Simulation summary

[HSE06-D3(BJ)//r2SCAN+rVV10] β-ZrF₄(100) slab with one ZrF₄ unit added, reaction Zr* + 4 F* + 4 HCl(g) → ZrCl4(g) + 4 HF(g) at the added Zr atom (originally bonded to 6 F), 1.54 nm² supercell (remark: r2SCAN+rVV10 missed its lab check on which materials etch): overall reaction energy per atom removed = 2.19 eV
[ωB97M-V//r2SCAN+rVV10] GaF3(01-12) at its fivefold site, reaction Ga* + 3 F* + 2 Si(CH3)3(OCH3)(g) → Ga vacancy + GaF(OCH3)2(g) + 2 SiF(CH3)3(g) at a top Ga atom (originally bonded to 5 F), 2.01 nm² cell (remark: r2SCAN+rVV10 missed its lab check on which materials etch): overall reaction energy per atom removed = 3.98 eV
[r2SCAN+rVV10] a-Al₂O₃ surface, no adsorbates, reaction Al* + 3 Hacnac(g) → Al vacancy holding 3 H + Al(acnac)3(g) (acnac = 4-iminopent-2-en-2-olate) at a top Al atom (originally bonded to 3 O), 1.11 nm² supercell (remark: this method missed its lab check on which materials etch; one patch of a glass that a learned potential made): overall reaction energy per atom removed = -3.17 eV
[r2SCAN+rVV10] α-AlF₃(01-12) at its fivefold-coordinated site, reaction Al* + 3 F* + Hacnac(g) → Al vacancy + AlF2(acnac)(g) + HF(g) (acnac = 4-iminopent-2-en-2-olate) at a top Al atom (originally bonded to 5 F), 1.92 nm² supercell (remark: this method missed its lab check on which materials etch): overall reaction energy per atom removed = 4.61 eV
[HSE06-D3(BJ)//r2SCAN+rVV10] ZnO in its bulk form [P63mc], etch reaction ZnO(s) + 2 HCl(g) + 2 N2H4(g) → ZnCl2(N2H4)2(g) + H2O(g) (remark: only r2SCAN+rVV10 has a lab check's verdict; the last uptake includes an O atom's return to its site): overall reaction energy per atom removed = -2.01 eV
[ωB97M-V//r2SCAN+rVV10] CaF₂ in its bulk form [Fm-3m], etch reaction CaF2(s) + 2 Hhfac(g) → Ca(hfac)2(g) + 2 HF(g) (remark: only r2SCAN+rVV10 has a lab check's verdict): overall reaction energy per atom removed = 2.80 eV
[rev-vdW-DF2//r2SCAN+rVV10] F-covered bixbyite In₂O₃(111) with 3.4 F atoms per nm², reaction In* + 3 F* + 2 HBr(g) → In vacancy + InFBr2(g) + 2 HF(g) at a top In atom (originally bonded to 3 O and 3 F), 1.78 nm² supercell (remark: r2SCAN+rVV10 missed its lab check on which materials etch): overall reaction energy per atom removed = 3.89 eV
[HSE06-D3(BJ)//r2SCAN+rVV10] (111) surface of BaF₂, reaction Ba* + 2 F* + HI(g) → Ba vacancy + BaFI(g) + HF(g) at a top Ba atom (originally bonded to 7 F), 1.48 nm² supercell (remark: r2SCAN+rVV10 missed its lab check on which materials etch): overall reaction energy per atom removed = 5.33 eV
[rev-vdW-DF2//r2SCAN+rVV10] chlorinated monoclinic HfO2(-111), with 9.2 Cl per nm², reaction Hf* + 4 Cl* + Hhfac(g) → Hf vacancy + HfCl3(hfac)(g) + HCl(g) at a top Hf atom (originally bonded to 4 O and 3 Cl), 1.31 nm² cell (remark: r2SCAN+rVV10 missed its lab check on which materials etch; includes the strain of a crowded layer; may include a rearrangement of the surface): overall reaction energy per atom removed = 0.64 eV
[r2SCAN+rVV10] fluorinated rutile SnO2(110), with 9.3 F per nm², reaction Sn* + 4 F* + Hacac(g) → Sn vacancy + SnF3(acac)(g) + HF(g) at a top Sn atom (originally bonded to 5 O and 1 F), 1.29 nm² cell (remark: this method missed its lab check on which materials etch; sensitive to the slab's thickness): overall reaction energy per atom removed = 5.44 eV
[RPBE//r2SCAN+rVV10] β-ZrF4(-111), reaction Zr* + 4 F* + HI(g) → Zr vacancy + ZrF3I(g) + HF(g) at a top Zr atom (originally bonded to 6 F), 1.80 nm² cell (remark: r2SCAN+rVV10 missed its lab check on which materials etch): overall reaction energy per atom removed = 0.88 eV
[HSE06-D3(BJ)//r2SCAN+rVV10] bulk HfF4 [C2/c], etch reaction HfF4(s) + C2H6(g) → HfF3(C2H5)(g) + HF(g) (remark: only r2SCAN+rVV10 has a lab check's verdict): overall reaction energy per atom removed = 4.61 eV
[rev-vdW-DF2//r2SCAN+rVV10] CuCl₂ in its bulk form [C2/m], etch reaction CuCl2(s) + Hhfac(g) → CuCl(hfac)(g) + HCl(g) (remark: only r2SCAN+rVV10 has a lab check's verdict): overall reaction energy per atom removed = 1.39 eV
[rev-vdW-DF2//r2SCAN+rVV10] (010) surface of YF₃, reaction Y* + 3 F* + pyridine(g) → Y vacancy + YF3(py)(g) (py = pyridine) at a top Y atom (originally bonded to 8 F), 1.66 nm² supercell (remark: not checked against measurements): overall reaction energy per atom removed = 4.17 eV
[r2SCAN+rVV10] (01-12) surface of InF₃, reaction In* + 3 F* + Hacac(g) → In vacancy + InF2(acac)(g) + HF(g) at a top In atom (originally bonded to 6 F), 1.17 nm² supercell (remark: this method missed its lab check on which materials etch): overall reaction energy per atom removed = 4.13 eV
[rev-vdW-DF2//r2SCAN+rVV10] LaF3(0001), reaction La* + 3 F* + 2 Si(CH3)3(OCH3)(g) → La vacancy + LaF(OCH3)2(g) + 2 SiF(CH3)3(g) at a top La atom (originally bonded to 9 F), 1.33 nm² cell (remark: r2SCAN+rVV10 missed its lab check on which materials etch): overall reaction energy per atom removed = 5.55 eV